transition-state theory on optB88-vdW//r2SCAN+rVV10 (no better than guessing on published processes) run on bare Ru(0001) versus β-Si3N4(0001) with 6.0 Si-H and 6.0 NH per nm², initial uptake of tricarbonyl(2,3-dimethylbutadiene)ruthenium with no inhibitor, precursor pressure of 10 Pa (remark: r2SCAN+rVV10 missed its lab check on sticking probabilities; first steps on ideal surfaces, not a film's selectivity; this approach missed its lab check on selectivity; uptake on Ru(0001) may be too high) finished: log10 of the uptake rate on Ru(0001) over that on H-terminated Si3N4 at 250 °C = 18.6, log10 of the uptake rate on Ru(0001) over that on H-terminated Si3N4 at 350 °C = 16.2
transition-state theory on optB88-vdW//r2SCAN+rVV10 run on amorphous HfO2 with 6.7 OH/nm², reaction Hf(NMe2)4 → HfC8H24N4(H)* (in which the surface's O-H bond parts, with what it took from the surface in brackets; Hf(NMe2)4 = tetrakis(dimethylamido)hafnium) at a full inhibitor layer of FC6H4NH2 (bound by FC6H4NH2 + OH* → C6H5NF* + H2O; 3.3 per nm²), less one molecule per cell,, in-plane cell area 1.19 nm², pressure of the gas 10 Pa (remark: not checked against measurements; from a constrained structure, not a true saddle; one patch of a glass that a learned potential made; with estimated vibrations) finished: log10 of the first-order rate constant for reaction of the adsorbed species, in s⁻¹, at 250 °C = 10.1
transition-state theory on optB88-vdW//r2SCAN+rVV10 run on disordered RuO2 layer on Ru(0001), with 3.8 OH per nm² (a model of ruthenium's native oxide), H2O adsorbed on a full inhibitor layer of acetic acid (bound by AcOH + OH* → C2H3O2* + H2O; 3.8 per nm²), in-plane cell area 1.57 nm², pressure of the gas 10 Pa (remark: r2SCAN+rVV10 missed its lab check on layers' densities and losses; its electronic state is in doubt; one patch of a glass that a learned potential made) finished: log10 of the equilibrium fractional coverage by the intact molecule at 250 °C, ignoring reactions = -2.2
transition-state theory on rev-vdW-DF2//r2SCAN+rVV10 (no better than guessing on published processes) run on disordered RuO2 layer on Ru(0001), with 3.8 OH per nm² (a model of ruthenium's native oxide) versus amorphous Si3N4 with 4.3 NH2 and 4.3 NH per nm², initial uptake of tris(acetylacetonato)ruthenium with no inhibitor, precursor pressure of 10 Pa (remark: this method missed its lab check on sticking probabilities; first steps on ideal surfaces, not a film's selectivity; one patch of a glass that a learned potential made; the slab has a lower form; this approach missed its lab check on selectivity; uptake on oxidised Ru may be too low) finished: log₁₀(r(oxidised Ru)/r(Si3N4)), T = 150 °C = 9.1, log₁₀(r(oxidised Ru)/r(Si3N4)), T = 250 °C = 7.2, log₁₀(r(oxidised Ru)/r(Si3N4)), T = 350 °C = 6.0
r2SCAN+rVV10 run on clean W(110) surface, reaction MoCl5 → MoCl4* + Cl* at a full inhibitor layer of CF3C2H4SH (bound by CF3C2H4SH → C3H4SF3* + ½ H2; 6.1 per nm²), cell footprint 1.48 nm² (remark: not checked against measurements; an inhibitor lifts off the surface, over an unknown barrier; includes a rearrangement of the surface; the inhibitors move aside, over an unknown barrier; the top may be a constrained point on the way into the layer) finished: transition-state energy relative to the separated reactants = 3.26 eV, transition-state destabilization by the inhibitor (positive if raised), inhibited minus uninhibited surface at their respective best sites = 10.02 eV
transition-state theory on HSE06-D3(BJ)//r2SCAN+rVV10 run on amorphous Al2O3 with 7.2 OH/nm², reaction C8H11O2Si* + H* → C6H6 + C2H6O2Si* at a full inhibitor layer of trimethoxy(phenyl)silane (bound by SiPh(OMe)3 + H* → SiC8H11O2* + CH4O; 1.8 per nm²), cell footprint 1.11 nm² (remark: r2SCAN+rVV10 missed its lab check on layers' densities and losses; one patch of a glass that a learned potential made; the slab has a lower form; with estimated vibrations) finished: log10(net TOF / s⁻¹) at 150 °C, without competing reactions = -6.8, log10(net TOF / s⁻¹) at 250 °C, without competing reactions = -3.1, log10(net TOF / s⁻¹) at 350 °C, without competing reactions = -0.6, log10(net TOF / s⁻¹) at 450 °C, without competing reactions = 1.3
rev-vdW-DF2//r2SCAN+rVV10 run on clean Cu(111) surface, reaction [C6H6N]* + SiH(NMe2)3 → NMe2* + [C6H6N]SiH(NMe2)2 (SiH(NMe2)3 = tris(dimethylamino)silane) at a full inhibitor layer of aniline (bound by aniline → C6H6N* + ½ H2; 5.4 per nm²), less one molecule per cell,, cell footprint 1.48 nm² (remark: not checked against measurements; a lower path may exist; a surface atom is drawn up, over an unknown barrier; an inhibitor lifts off the surface, over an unknown barrier; from a constrained structure, not a true saddle) finished: transition-state energy relative to the separated reactants = 3.66 eV, activation barrier from the adsorbed state = 4.15 eV
r2SCAN+rVV10 run on amorphous Si3N4 with 4.3 NH2 and 4.3 NH per nm², carrying the product of N-H* + Ru(cymene)(chd) → N-Ru(cymene)(chd·H)*, H2 adsorbed, cell footprint 1.16 nm² (remark: not checked against measurements; one patch of a glass that a learned potential made; the reference surface relaxed to a lower form; the slab has a lower form) finished: molecular adsorption energy, E(surface + molecule) − E(surface) − E(molecule) = -0.11 eV
rev-vdW-DF2//r2SCAN+rVV10 run on Si(100)-(2×1), with one NH2 and one H on each dimer, and every NH2 on the same side of the row, reaction N-H* + MoOCl4 → N-MoOCl3* + HCl, 1.18 nm² cell (remark: not checked against measurements) finished: E(separated products) − E(separated reactants) = -0.36 eV
transition-state theory on rev-vdW-DF2//r2SCAN+rVV10 run on clean Mo(110) surface, reaction Mo(CO)6 → Mo(CO)5* + CO* at a full inhibitor layer of butyltrihydroxysilane (bound by Si(nBu)(OH)3 → SiC4H11O3* + ½ H2; 5.2 per nm²), less one molecule per cell,, in-plane cell area 1.54 nm², pressure of the gas 10 Pa (remark: not checked against measurements; from a constrained structure, not a true saddle; the final products' energy is unknown; the reference layer relaxed to a lower form; with estimated vibrations) finished: log10(net TOF / s⁻¹) at 150 °C, without competing reactions = -53.0, log10(net TOF / s⁻¹) at 250 °C, without competing reactions = -43.5, log10(net TOF / s⁻¹) at 350 °C, without competing reactions = -37.1
optB88-vdW//r2SCAN+rVV10 run on clean Ru(0001) surface, reaction CoCp2 → C10H9Co* + H* (by C-H scission; CoCp2 = bis(cyclopentadienyl)cobalt) at a full inhibitor layer of acetic acid (bound by AcOH → C2H3O2* + ½ H2; 7.6 per nm²), less one molecule per cell,, cell footprint 1.57 nm² (remark: not checked against measurements) finished: transition-state energy relative to the separated reactants = 1.67 eV, activation barrier from the adsorbed state = 2.22 eV, transition-state destabilization by the inhibitor (positive if raised), inhibited minus uninhibited surface at their respective best sites = 2.95 eV, energy of the adsorbed products relative to the separated reactants = 1.55 eV
RPBE//r2SCAN+rVV10 run on clean (100)-oriented TiN surface, tris(cyclopentadienyl)lanthanum adsorbed, cell footprint 1.16 nm² (remark: not checked against measurements) finished: molecular adsorption energy, E(surface + molecule) − E(surface) − E(molecule) = 0.89 eV
transition-state theory on rev-vdW-DF2//r2SCAN+rVV10 run on SiOCH, modeled as methylated amorphous SiO2 with 2.8 Si-CH3 and 1.4 OH per nm², reaction O-[C3H9Si]* + Ni(dmap)2 → O-Ni(dmap)* + [C3H9Si]dmap (Ni(dmap)2 = bis(1-dimethylamino-2-propoxo)nickel) at a full inhibitor layer of (dimethylamino)trimethylsilane (bound by SiMe3(NMe2) + H* → SiC3H9* + C2H7N; 0.7 per nm²), in-plane cell area 1.45 nm², pressure of the gas 10 Pa (remark: not checked against measurements; an unconfirmed saddle; one patch of a glass that a learned potential made; the separated products may be too high; the slab may have a lower form; with estimated vibrations) finished: log10(net TOF / s⁻¹) at 150 °C, without competing reactions = -20.0, log10(net TOF / s⁻¹) at 250 °C, without competing reactions = -16.5, log10(net TOF / s⁻¹) at 350 °C, without competing reactions = -14.0
transition-state theory on optB88-vdW//r2SCAN+rVV10 (no better than guessing on published processes) run on bare Cu(111) surface relative to amorphous Al2O3 with 7.2 OH nm⁻², initial uptake of dimethylbis(methylcyclopentadienyl)hafnium with no inhibitor, precursor pressure of 10 Pa (remark: r2SCAN+rVV10 missed its lab check on sticking probabilities; first steps on ideal surfaces, not a film's selectivity; one patch of a glass that a learned potential made; the limits are for a further step that takes 1 s or no time; the slab has a lower form; this approach missed its lab check on selectivity; uptake on Cu(111) may be too high) finished: lower bound on log10 of the ratio of uptake rates, Cu(111) to Al2O3, at 150 °C = -9.1, lower bound on log10 of the ratio of uptake rates, Cu(111) to Al2O3, at 250 °C = -8.2, lower bound on log10 of the ratio of uptake rates, Cu(111) to Al2O3, at 350 °C = -7.3, maximum log10 ratio of uptake rates, Cu(111) over Al2O3, at 150 °C (upper bound) = -5.6, maximum log10 ratio of uptake rates, Cu(111) over Al2O3, at 250 °C (upper bound) = -5.7, maximum log10 ratio of uptake rates, Cu(111) over Al2O3, at 350 °C (upper bound) = -5.6
transition-state theory on HSE06-D3(BJ)//r2SCAN+rVV10 run on wurtzite CoO(0001) with 5.7 bridging OH per nm² (a model of cobalt's native oxide), reaction MoO2Cl2 → MoO2Cl* + Cl* at a full inhibitor layer of aniline (bound by aniline + OH* → C6H6N* + H2O; 3.6 per nm²), 1.40 nm² cell, gas at 10 Pa (remark: not checked against measurements; a higher saddle may lie on the way; from a constrained structure, not a true saddle; the product can fall back, so it assumes a further step that takes 1 s; with estimated vibrations) finished: log10(net TOF / s⁻¹) at 250 °C, without competing reactions = 1.4, log10(net TOF / s⁻¹) at 400 °C, without competing reactions = 1.2, log10(net TOF / s⁻¹) at 550 °C, without competing reactions = -0.9
rev-vdW-DF2//r2SCAN+rVV10 run on distorted cubic TaN(100), bare, reaction MoO2Cl2 → MoO2Cl* + Cl* at a full inhibitor layer of pyridine (bound by pyridine → C5H4N* + ½ H2; 5.2 per nm²), less one molecule per cell,, cell footprint 1.54 nm² (remark: not checked against measurements; a lower path may exist; from a constrained structure, not a true saddle; its electronic state is in doubt; the ideal slab's distortion is peculiar to this cell; the top may be a constrained point on the way into the layer) finished: transition-state energy relative to the separated reactants = -0.85 eV, transition-state destabilization by the inhibitor (positive if raised), inhibited minus uninhibited surface at their respective best sites = 4.07 eV